DFT results

## ordered Hf₀.₅Ti₂.₅NbN₄ (space group I4/mmm), neutral vacancy on the N sublattice (V_{N}) (next to 1 Hf, 2 Nb and 3 Ti), 32-atom cell, from the pure elements
PBEsol results
defect formation energy: 2.46 eV

## Fe (space group Fm-3m), (001) surface, 3.4 Å film
PBEsol results
mean nearest-neighbour distance: 2.422 Å
separation of the film's two opposite outermost atomic planes: 1.881 Å
shortest interatomic distance: 2.422 Å

## Cu3AsSe4 (space group I-42m)
LDA (VWN) results
density of states within about 0.4 eV of the Fermi energy: 0.390 states/eV per atom

## CrMn₂GeN (space group I4/mcm), (100) surface plane, 7.8 Å film
r2SCAN results
density of states within about 0.2 eV of the Fermi energy: 0.480 states/eV per atom
spin polarization P close to the Fermi level: 13.42 %
highest spin moment of any atom: 3.527 μ_B